First-principles data

| formula | symmetry | method | remark | enthalpy of formation [eV per atom] |
|---|---|---|---|---|
| CrPdFe4 intermetallic | No. 216 | PBEsol | doubtful | 0.05 |
| Mo2IrSi3 (molybdenum iridium silicide) | No. 123 | HSE06 | - | -0.24 |
| Y3Ni2CuAl3 | P-62m | LDA | doubtful: it includes the strain energy of another functional's geometry | -0.56 |
| ZnNiO2 (zinc nickel oxide) | No. 47 | RPA@r2SCAN | doubtful: it includes the strain energy of another functional's geometry | -1.37 |
| Sc5In intermetallic | No. 189 | HSE06 | - | -0.15 |
| Sc2PdAg intermetallic | No. 225 | BEEF-vdW | - | -0.53 |
| CaCuTeF | P4/nmm | LAK | - | -2.05 |
| Cu3Au-type Pt3In | - | r2SCAN+SOC | - | -0.40 |
| Mn3Co intermetallic | No. 47 | RPA@PBEsol | doubtful: it includes the strain energy of another functional's geometry | 0.09 |
| AcCuTeO6 | No. 149 | r2SCAN+rVV10 | - | -1.88 |
| CaTi2Au3 | P4/mmm | r²SCAN | doubtful | -0.52 |
| CaRhAl intermetallic | No. 189 | r²SCAN | - | -0.65 |
| Ba3CaTe4 | Cmmm | PET-OMAD-S (machine-learned potential) | - | -1.70 |
| ordered In0.2Al0.8P | No. 44 | r²SCAN | - | -0.67 |
| O1-NiO2 | - | r2SCAN+rVV10 | - | -0.93 |
| Mg2CuIn intermetallic | No. 65 | PET-OMat-S (machine-learned potential) | - | -0.01 |
| Cu2ZnGeTeS3 | No. 8 | r²SCAN | - | -0.45 |
| WNb2Rh3 intermetallic | No. 123 | HSE06 | - | -0.43 |
| ScLaZnIn | F-43m | r²SCAN | - | -0.42 |
| Ag3Cu intermetallic | No. 139 | PET-MAD-S 1.6 (machine-learned potential) | - | 0.09 |
| Ti6NbV2Zn3 | Cmmm | PBEsol | - | -0.09 |
| NbPt intermetallic | No. 10 | HSE06 | - | -0.78 |
| Mg2YAg | F-43m | PBEsol | - | -0.20 |
| Zr2AgAl intermetallic | No. 139 | rev-vdW-DF2 | doubtful: it includes the strain energy of another functional's geometry | -0.26 |
| TaSi3Ge4 | No. 6 | PET-OMat-S (machine-learned potential) | - | 0.36 |
| TiFeCoSi (titanium iron cobalt silicide) | No. 216 | r²SCAN | - | -0.56 |
| LaScSi | P4/nmm | r²SCAN | - | -0.67 |
| MgCu2SiS4 | No. 31 | HSE06 | - | -0.86 |
| FrLiMgTeSe | No. 20 | PET-MAD-S 1.6+D3(BJ) (machine-learned potential) | - | -1.36 |
| In3BP4 | No. 38 | r²SCAN | - | -0.10 |
| AuBO2 | No. 69 | r²SCAN | - | -1.45 |
| Fe9Zn2Cd intermetallic | No. 65 | TM | doubtful: it includes the strain energy of another functional's geometry | 0.17 |